[r²SCAN] tetragonal CdGeN2 in I-42d, No. 122 (remark: without LO-TO splitting): highest optical phonon frequency at Γ = 785 cm-1
[r²SCAN] hexagonal LaCrGe3 in P63/mmc, No. 194: avg. on-site spring constant k of La = 103 N/m, avg. on-site spring constant k of Cr = 121 N/m, avg. on-site spring constant k of Ge = 119 N/m
[r²SCAN] hexagonal Ba7Cl2F12 in P-6, No. 174: avg. on-site spring constant k of Ba = 113 N/m, avg. on-site spring constant k of Cl = 41 N/m, avg. on-site spring constant k of F = 57 N/m
[r2SCAN+rVV10] hexagonal Cs6PbS4 in P63mc, No. 186: square root of the per-axis mean-square displacement (MSD) of Cs at 0 K = 0.053 Å, square root of the per-axis mean-square displacement (MSD) of Pb at 0 K = 0.040 Å, square root of the per-axis mean-square displacement (MSD) of S at 0 K = 0.069 Å
[r2SCAN + spin-orbit coupling] orthorhombic NaGaCl4 in P212121, No. 19, electron transport: peak τ-scaled power factor σS²/τ at room temperature = 3.0 ×10¹⁰ W/(m K² s), peak τ-scaled power factor σS²/τ at 600 K = 7.7 ×10¹⁰ W/(m K² s), peak τ-scaled power factor σS²/τ at 900 K = 12 ×10¹⁰ W/(m K² s)
[r2SCAN + spin-orbit coupling] HfTi2Pd4As4 in Pm (remark: The undoped crystal's own electrons and holes change the coefficient by 10 μV/K or more up to 10²⁰ per cm³ at 300 K, up to 10²¹ at 600 K and up to 10²¹ at 900 K, and the second set's often at heavier doping and lower temperature too. Those values, of which some even have their sign reversed, hang on the overlap, and on giving electrons and holes the same relaxation time. r2SCAN can close a real gap. HSE06 gives these bands no gap): Seebeck coefficient S of the undoped material at room temperature along the principal axis of lowest conductivity = -31 uV/K, Seebeck coefficient S of the undoped material at 600 K along the principal axis of lowest conductivity = -32 uV/K, Seebeck coefficient S of the undoped material at 900 K along the principal axis of lowest conductivity = -28 uV/K
[r²SCAN] monoclinic Ba2MoO3F4 in Cc, No. 9: stiffness coefficient c44 = 27.7 GPa, stiffness coefficient c55 = 29.4 GPa, stiffness coefficient c66 = 33.2 GPa, stiffness coefficient c15 = -12.9 GPa, stiffness coefficient c25 = 0.4 GPa, stiffness coefficient c35 = -5.2 GPa
[r²SCAN] trigonal Ca3Mg2Cu2P4 in P-3m1, No. 164: avg. on-site spring constant k of Ca = 76 N/m, avg. on-site spring constant k of Mg = 117 N/m, avg. on-site spring constant k of Cu = 79 N/m, avg. on-site spring constant k of P = 126 N/m
[r2SCAN+rVV10] CdI2-type GeI2 in P-3m1: specific heat at constant volume at 298 K = 0.226 kJ/(kg K)
[r2SCAN + spin-orbit coupling] hexagonal LiBrO4·3H2O in P63mc, No. 186, hole transport: peak τ-scaled power factor σS²/τ at room temperature = 11 ×10¹⁰ W/(m K² s), peak τ-scaled power factor σS²/τ at 600 K = 17 ×10¹⁰ W/(m K² s), peak τ-scaled power factor σS²/τ at 900 K = 20 ×10¹⁰ W/(m K² s)
[PBEsol + spin-orbit coupling] SrCuSn2 in Cmcm: a-axis resistivity at room temperature = 24 μΩ·cm, b-axis resistivity at room temperature = 95 μΩ·cm, c-axis resistivity at room temperature = 19 μΩ·cm
[r²SCAN] Ag4(SO4)Te in P213: powder SHG coefficient = 13.2 pm/V, maximum SHG coefficient d for parallel pump and harmonic polarizations = 18.0 pm/V, n = 2.519, nonlinear optical Miller delta δ_M = 0.086 pm/V
[r²SCAN] monoclinic CuAl5Se8 in C2, No. 5, calculated at 600 K: lattice thermal conductivity (k_L) = 2.9 W/(m·K), lattice thermal conductivity κ_l in the absence of isotopic disorder = 2.9 W/(m·K), κ_L at 100 nm grain size = 1.8 W/(m·K), thermal diffusivity α (lattice only) = 1.7 mm²/s, volumetric heat capacity at constant volume = 1.69 MJ/(m³ K), heat-capacity-weighted mean anharmonic linewidth relative to frequency (%) = 2.5
[r²SCAN] fluorite CeO2: binding energy E_b of the Frohlich hole polaron = 126 meV, Fröhlich polaron binding energy E_p (electron) = 245 meV
[r²SCAN] tetragonal La5InS8 in I-4, No. 82, calculated at 600 K: lattice thermal conductivity κ_L in the a direction = 0.70 W/(m·K), κ_L along b = 0.70 W/(m·K), LTC along the c-axis = 0.72 W/(m·K)
[r2SCAN+rVV10] trigonal W2MoTe4Se2 in P3m1, No. 156 (remark: has imaginary modes; may be too low, without LO-TO splitting): maximum phonon wavenumber = 337 cm-1
[r²SCAN] rhombohedral BaPbF6 in R-3, No. 148: energy above the convex hull = 0.0 meV/atom, E_coh per atom = 4.23 eV/atom, density = 6.32 g cm⁻³, formation energy with SOC = -2.927 eV/atom
[r2SCAN + spin-orbit coupling] GaTe in R3m, electrons (remark: The undoped crystal's own electrons and holes change the coefficient by 10 μV/K or more up to 10¹⁸ per cm³ at 600 K and up to 10¹⁹ at 900 K, and the second set's often at heavier doping and lower temperature too. Those values hang on the gap, and on giving electrons and holes the same relaxation time. r2SCAN usually makes a gap too narrow. HSE06 gives these bands a gap of 0.87 eV): thermoelectric power at room temperature and a carrier density of 1e+18 cm⁻³ = -439 uV/K, thermoelectric power at room temperature and a carrier density of 1e+19 cm⁻³ = -245 uV/K, thermoelectric power at room temperature and a carrier density of 1e+20 cm⁻³ = -87 uV/K, thermoelectric power at room temperature and a carrier density of 1e+21 cm⁻³ = -30 uV/K
[r²SCAN] monoclinic TmCuW2O8 in P2/c, No. 13, calculated at 300 K: upper cut-off frequency enclosing 50% of the integrated spectral thermal conductivity κ(ω) for 100 nm grains = 59 cm-1, upper cut-off frequency enclosing 90% of the integrated spectral thermal conductivity κ(ω) for 100 nm grains = 357 cm-1
[r²SCAN] tetragonal AgGaS2: mean linear expansion coefficient α at 100 K = 2.9 10⁻⁶/K, mean linear expansion coefficient α at 200 K = 6.1 10⁻⁶/K, mean linear expansion coefficient α at room temperature = 7.2 10⁻⁶/K, mean linear expansion coefficient α at 400 K = 7.7 10⁻⁶/K, mean linear expansion coefficient α at 500 K = 7.9 10⁻⁶/K, mean linear expansion coefficient α at 700 K = 8.2 10⁻⁶/K; vs experiment: linear thermal expansion coefficient 3.33 10⁻⁶/K (chalcopyrite, 301 K, average over axes, X-ray powder diffraction)
[HSE06 + spin-orbit coupling] rhombohedral CdIn4As4Se in R3m, No. 160: intrinsic thermopower at room temperature = -457 uV/K, intrinsic thermopower at 600 K = -260 uV/K, intrinsic thermopower at 900 K = -192 uV/K
[HSE06 + spin-orbit coupling] monoclinic Ba2GeO2S2 in P21/m, No. 11, hole transport: thermoelectric power at room temperature and a carrier density of 1e+18 cm⁻³ = 626 uV/K, thermoelectric power at room temperature and a carrier density of 1e+19 cm⁻³ = 428 uV/K, thermoelectric power at room temperature and a carrier density of 1e+20 cm⁻³ = 231 uV/K, thermoelectric power at room temperature and a carrier density of 1e+21 cm⁻³ = 51 uV/K
[r²SCAN] CaSnO2S in P4mm (remark: signs depend on the cell's orientation): piezoelectric tensor component e15 = 0.02 C/m², piezoelectric tensor component e31 = 0.10 C/m², piezoelectric tensor component e33 = 0.95 C/m²
[r²SCAN] orthorhombic AgMnCrS4 in Imma, No. 74, calculated at 600 K (remark: metallic, and in good metals electrons carry most of the heat; the lattice part leaves out scattering by electrons, so may be too high): κ_L along a in a single 100 nm grain = 1.9 W/(m·K), lattice thermal conductivity κ_L of an individual 100 nm crystallite along the b axis = 2.2 W/(m·K), lattice thermal conductivity along the c axis within a single 100 nm grain = 2.1 W/(m·K)
[r2SCAN+rVV10] orthorhombic La2TeS2 in Immm, No. 71, calculated at 300 K: median speed of heat-carrying phonons along the lowest-κ direction = 1.5 km/s, τ_median of heat carriers along the axis of smallest κ = 7.4 ps
[r2SCAN + spin-orbit coupling] monoclinic UB2O6 in C2/c, No. 15, hole transport (remark: The holes are so heavy that they may hop rather than move in bands, which the calculation assumes): thermoelectric power at room temperature and a carrier density of 1e+18 cm⁻³ = 693 uV/K, thermoelectric power at room temperature and a carrier density of 1e+19 cm⁻³ = 495 uV/K, thermoelectric power at room temperature and a carrier density of 1e+20 cm⁻³ = 300 uV/K, thermoelectric power at room temperature and a carrier density of 1e+21 cm⁻³ = 130 uV/K
[r²SCAN] trigonal YBiO2S in P3m1, No. 156: refractive index for light polarized perpendicular to the c axis = 2.557, refractive index for polarisation parallel to the c-axis = 2.573
[HSE06 + spin-orbit coupling] Ba3Si4 in P42/mnm: intrinsic thermopower at room temperature = -209 uV/K, intrinsic thermopower at 600 K = -173 uV/K, intrinsic thermopower at 900 K = -180 uV/K
[r²SCAN] CaCuGe2O6 in P21/c: maximum phonon wavenumber = 879 cm-1, maximum longitudinal phonon frequency at the Gamma point = 879 cm-1, ⟨ω_ph⟩ = 378 cm-1, Debye characteristic temperature from the first moment of the phonon spectrum = 725 K, widest gap in the phonon density of states = 70 cm-1, zero-point vibrational energy = 70.3 meV/atom
[r²SCAN] Ga4Al2O9 in P-3c1: high-frequency relative permittivity = 3.66, ε_ion = 9.05, n = 1.91, double refraction = 0.025, sub-gap reflectivity R = 0.098, electronic polarizability = 15.6 Å³ per formula unit
[r²SCAN] triclinic Sr2P2TeO9 in P-1, No. 2: average Sr vibrational frequency ω_av = 123 cm-1, average P vibrational frequency ω_av = 637 cm-1, average Te vibrational frequency ω_av = 185 cm-1, average O vibrational frequency ω_av = 483 cm-1
[r²SCAN] orthorhombic NiSi in Pmmn, No. 59: TCR at room temperature = 0.39 % per K, specific electrical resistance at 77 K = 1.2 μΩ·cm, 8 nm wire resistivity at room temperature along the best of three axes = 16 μΩ·cm, 300 K current-weighted mean free path of conduction electrons = 15 nm, Drude scattering time τ at room temperature = 20 fs, electronic contribution to the thermal conductivity at room temperature (Wiedemann–Franz law) = 76 W/(m·K)